Calculated properties

HSE06 gives La migration by the vacancy mechanism in Al2O3 (R-3c) (corundum, on Al's site, paired with a vacancy of Al, charge -3) (remark: The lowest form has the vacancy as far from the guest as the definition allows, so they may repel, and be kept together only by the definition) a migration energy (Em) for three-dimensional transport of 2.67 eV and a highest transition-state energy among solute hops of 2.48 eV.

HSE06 predicts that the (100) surface of Ba2CaTeO6 (Fm-3m) (ending in O over 2 Ba, from the bulk band edges) has an EA of 0.2 eV.

HSE06 gives the (001) surface of Ba₂BiO₄ (barium bismuth oxide) (No. 1) (O-terminated, with O, 2 Ba and O beneath, from the bulk band edges) an EA of 2.1 eV.

r2SCAN+rVV10 predicts that the (110) surface of Cs₃InP₂ (cesium indium phosphide) (No. 2) (Cs-terminated, with Cs and 2 Cs beneath, from the bulk band edges) has an ionisation energy of 1.8 eV.

HSE06 predicts that Te on Ga's site in BiGaTeO6 (P312) has a trap level Et − Ev (+1/+3) of 1.69 eV and a trap depth Ec − Et (+1/+3) of 1.90 eV.

HSE06 gives the As-F pair (As_{Si}–Fᵢ) in α-quartz SiO₂ (remark: the host may rearrange around As_Si–F_i(-2); F_i can rearrange into a lower defect) a binding energy of the complex (positive if bound) for n-type limit, EF = Ec of -0.47 eV.

r2SCAN+U predicts that the (0001) surface of CoSnF₆ (cobalt tin fluoride) (No. 148) (terminated by half a layer of Co, with 3 F beneath) has a surface energy per unit area of 0.7 J/m2.

r2SCAN with HSE06 band edges predicts that Cl replacing O (Cl_{O}) in Mo₂O₁₁P₂ (No. 62) (multiplicity 4, Wyckoff letter c, fractional position 0.05, 0.25, 0.08) has a ZPL energy for hole capture by the 0 charge state of 2.69 eV, an E_rel (h⁺ capture at q = 0) of 0.80 eV, a ⟨ħω⟩ (h⁺ capture, initial q = 0) of 96 meV, a HR factor S, lower limit (h⁺ capture, charge state 0) of 8.3, a classical hole capture barrier (q = 0) of 1.11 eV and a peak photon energy emitted if hole capture by the 0 charge state is radiative of 1.89 eV.

r2SCAN with HSE06 band edges predicts that Mg vacancy in MgZrN2 (R-3m) (in the growth that favours it most) (remark: further charges may be stable) has a formation energy E_f of the defect with charge +4 for a Fermi level at the top of the valence band of 2.60 eV, a formation energy E_f of the defect with charge +3 for a Fermi level at the top of the valence band of 3.58 eV, a formation energy E_f of the defect with charge +2 for a Fermi level at the top of the valence band of 4.49 eV and a formation energy E_f of the defect with charge -2 for a Fermi level at the top of the valence band of 5.84 eV.

r2SCAN gives a random substitutional alloy of ZnTiₓGe₁₋ₓO₃ (x = 0.25) (No. 148) an average titanium–oxygen nearest-neighbour (NN) separation of 1.97 angstrom and an average germanium–oxygen nearest-neighbour (NN) separation of 1.91 angstrom.

r2SCAN+rVV10 with HSE06 band edges gives Sr replacing Ag (Sr_{Ag}) in GaAgTeSe (No. 9) (at the allowed chemical potentials that minimize its formation energy) a formation energy E_f of the defect with charge +1 for a Fermi level at the top of the valence band of 1.07 eV, a formation energy E_f of the defect with charge 0 for a Fermi level at the top of the valence band of 2.35 eV and a formation energy E_f of the defect with charge -1 for a Fermi level at the top of the valence band of 3.68 eV.

r2SCAN+rVV10 with HSE06 band edges gives Sb replacing Te (Sb_{Te}) in TeSe₂ (No. 166) (at the allowed chemical potentials that minimize its formation energy) (remark: further charges may be stable) a midgap formation energy of 0.21 eV.

HSE06 predicts that a Cl vacancy defect (Va_{Cl}) in VCa₂O₄Cl (No. 57) (remark: further charges may be stable) has a trap level Et − Ev (0/+1) of 3.66 eV and a donor ionization energy (0/+1) of 1.27 eV.

HSE06 gives interstitial O in NaRhZrO4 (Imma) an acceptor ionization energy (-1/0) of 1.72 eV, a trap depth Ec − Et (-1/0) of 1.36 eV, a trap level Et − Ev (-2/-1) of 2.27 eV and a trap depth Ec − Et (-2/-1) of 0.81 eV.

r2SCAN+rVV10 with HSE06 band edges predicts that interstitial Li in BiO(NO3) (Pcca) (in equilibrium with the phases into which the crystal would decompose) (remark: further charges may be stable) has a midgap formation energy of 0.78 eV.

r2SCAN+U gives Ag₆MnF₁₂ (silver manganese fluoride) (No. 148) a Mn–F nearest-neighbor distance of 1.83 angstrom and an Ag–F nearest-neighbor distance of 2.17 angstrom.

r2SCAN gives the (221) surface of Mn₅Fe₃ intermetallic (No. 65) (Mn₅Fe₃-terminated, with Mn₅Fe₃ beneath) a mean in-plane tensile surface stress of 0.2 N/m.

r2SCAN with HSE06 band edges predicts that an O vacancy defect (Vac_{O}) in CuLiCO₃ (No. 14) (Wyckoff 4e, fractional coordinates (0.44, 0.74, 0.62), defect formation energy minimized over allowed chemical potentials) (remark: further charges may be stable) has a midgap formation energy of 2.29 eV.

r2SCAN+rVV10 gives the C₄H₆DyFO₆(001) surface (No. 12) (terminated by 2 H, with O and 2 O beneath) (remark: 4f levels left out) a cleavage energy Ecl of 41.1 meV/Å², an energy of occupied surface states above the valence band maximum of 0.14 eV and a mean in-plane tensile surface stress of 0.5 N/m.

HSE06 gives the (101̄) surface of Mg₃Hf₂ZrN₆ (magnesium hafnium zirconium nitride) (No. 12) (Mg₃Hf₂ZrN₆-terminated, with Mg₃Hf₂ZrN₆ beneath, from the bulk band edges) an ionisation energy of 4.7 eV.

r2SCAN gives the (100) surface of MnAl (Pmma) (ending in MnAl over MnAl) a mean in-plane tensile surface stress of 0.5 N/m.

r2SCAN gives the (112̄1) surface of Sr₃ZnNb₂O₉ (strontium zinc niobium oxide) (No. 164) (terminated by O (out of NbO₂), with NbO (out of NbO₂) and SrO beneath, from the bulk band edges) an ionisation energy of 6.3 eV.

HSE06 gives the Sn-C pair (Sn_{C}–Cᵢ) in C (No. 227) (remark: Sn_C–C_i(0) may not be converged; another spin is within 0.1 eV) a magnetic moment (q = 0) of 0 Bohr magnetons.

HSE06 gives an O self-interstitial (Oᵢ) in orthorhombic V₂O₅ (No. 59) (remark: further charges may be stable) a trap level Et − Ev (-2/0) of 2.82 eV and a trap depth Ec − Et (-2/0) of 0.45 eV.